Computed values

A neutral O vacancy defect (Vac(O)) in Ni₅ZrO₄(BO₃)₂ (space group Pnma, no. 62) (O-rich) was studied in r2SCAN+U, where its formation enthalpy equals 5.37 eV.
Within r2SCAN+rVV10, a neutral Ag vacancy defect (Vac(Ag)) in Ag₃BiSe₄ (space group C2/m, no. 12) (Ag-rich) is found to have a formation enthalpy of 0.62 eV.
A neutral O vacancy defect (Vac(O)) in Ni₂GaSbO₆ (space group R3, no. 146) (O-rich) was studied in r2SCAN, where its formation enthalpy equals 3.51 eV.
A neutral O vacancy defect (Vac(O)) in ordered Sr₀.₈Ca₀.₂O (space group I4/m, no. 87) (O-rich) was studied in r2SCAN, where its formation enthalpy equals 6.90 eV.
A neutral Ag vacancy defect (Vac(Ag)) in chalcopyrite silver indium disulfide (space group I4̄2d, no. 122) (Ag-rich) was studied in r2SCAN+rVV10, where its formation enthalpy equals 1.00 eV.
A neutral Mn vacancy defect (Vac(Mn)) in C1b MnPtSn (Mn-rich) was studied in r2SCAN, where its formation enthalpy equals 1.77 eV.
A neutral O vacancy in Li2ZnGeO4 (space group Pc) (O-rich) was studied in HSE06, where its formation enthalpy equals 4.05 eV.
Within r2SCAN, a neutral Ba vacancy defect (Vac(Ba)) in BaPd₅Sb₂ (space group Immm, no. 71) (Ba-rich) is found to have a formation enthalpy of 3.75 eV.
Within r2SCAN, a neutral N vacancy defect (Vac(N)) in Zr₈Sn₄CN₃ (space group P3̄m1, no. 164) (N-rich) is found to have a formation enthalpy of 3.75 eV.
A neutral Se vacancy defect (Vac(Se)) in ScInSe₂ (space group R3̄m, no. 166) (Se-rich) was studied in r2SCAN, where its formation enthalpy equals 3.35 eV.
A neutral In vacancy defect (Vac(In)) in magnesium thioindate (MgIn₂S₄) (space group P4₁22, no. 91) (In-rich) was studied in r2SCAN+rVV10, where its formation enthalpy equals 4.97 eV.
A neutral N vacancy defect (Vac(N)) in Sr₄ZrN₄ (space group P1̄, no. 2) (N-rich) was studied in r2SCAN, where its formation enthalpy equals 2.44 eV.
Within r2SCAN, a neutral Cu vacancy defect (Vac(Cu)) in Cu₃SbS₄ (space group Pmn2₁, no. 31) (Cu-rich) is found to have a formation enthalpy of 0.62 eV.
Within r2SCAN, a neutral O vacancy defect (Vac(O)) in ε-bismuth sesquioxide (space group Pccn, no. 56) (O-rich) is found to have a formation enthalpy of 3.33 eV.
A neutral O vacancy in La2PdO4 (space group Cmce) (O-rich) was studied in r2SCAN, where its formation enthalpy equals 1.28 eV.
A neutral Ga vacancy in Ga2SiSe (space group I-42d) (Ga-rich) was studied in r2SCAN+rVV10, where its formation enthalpy equals 2.27 eV.
A neutral O vacancy defect (Vac(O)) in scheelite-type hafnium germanate (O-rich) was studied in HSE06, where its formation enthalpy equals 4.30 eV.
A neutral O vacancy in Li2CuO2 (space group Immm) (O-rich) was studied in r2SCAN+U, where its formation enthalpy equals 3.67 eV.
Within HSE06, a neutral O vacancy defect (Vac(O)) in PtSnO₄ (space group Cmmm, no. 65) (O-rich) is found to have a formation enthalpy of 3.04 eV.
A neutral Te vacancy defect (Vac(Te)) in PbSb₂Te₄ (space group R3̄m, no. 166) (Te-rich) was studied in r2SCAN+rVV10, where its formation enthalpy equals 1.81 eV.
Within r2SCAN, a neutral Mn vacancy defect (Vac(Mn)) in MnIr₃ (space group P6₃/mmc, no. 194) (Mn-rich) is found to have a formation enthalpy of 3.00 eV.
Within r2SCAN, a neutral O vacancy in Mn2Ge3O8 (space group C2/m) (O-rich) is found to have a formation enthalpy of 4.78 eV.
Within r2SCAN, a neutral O vacancy defect (Vac(O)) in tetragonal tungsten bronze Ba₃Nb₅O₁₅ (O-rich) is found to have a formation enthalpy of 5.36 eV.
Within r2SCAN, a neutral O vacancy defect (Vac(O)) in Mg₂Ge₃O₈ (space group C2/m, no. 12) (O-rich) is found to have a formation enthalpy of 4.85 eV.
Within r2SCAN, a neutral Sr vacancy in Sr2Rh2Sb (space group C2/c) (Sr-rich) is found to have a formation enthalpy of 2.62 eV.
A neutral O vacancy defect (Vac(O)) in Sr₂Ir₃O₈ (space group C2/m, no. 12) (O-rich) was studied in r2SCAN, where its formation enthalpy equals 3.11 eV.
A neutral Ti vacancy in TiRuGe (space group Ima2) (Ti-rich) was studied in r2SCAN, where its formation enthalpy equals 2.70 eV.
Within r2SCAN, a neutral N vacancy defect (Vac(N)) in Ba₃GaN₃ (space group P6₃/m, no. 176) (N-rich) is found to have a formation enthalpy of 0.88 eV.
Within r2SCAN, a neutral N vacancy defect (Vac(N)) in HfTa₅N₆ (space group P6̄2m, no. 189) (N-rich) is found to have a formation enthalpy of 3.22 eV.
Within r2SCAN, a neutral Mn vacancy defect (Vac(Mn)) in HfMnIr₂ (space group P4/mmm, no. 123) (Mn-rich) is found to have a formation enthalpy of 2.66 eV.
A neutral C vacancy defect (Va(C)) in Ti₂VC₃ (space group Immm, no. 71) (C-rich) was studied in r2SCAN, where its formation enthalpy equals 0.10 eV.
A neutral O vacancy defect (Vac(O)) in strontium gallate (SrGa₂O₄) (space group P2₁/c, no. 14) (O-rich) was studied in r2SCAN, where its formation enthalpy equals 4.14 eV.